DFT results

According to RPBE//rev-vdW-DF2, the reaction Ru(chd)* → Ru(cyclo[CH2CHCHCHCHCH])* + H* on Ru(0001) (chd: 1,3-cyclohexadiene) (remark: this method puts whole depositions too far uphill) has a reaction energy at infinite separation of the adsorbed species of 0.26 eV.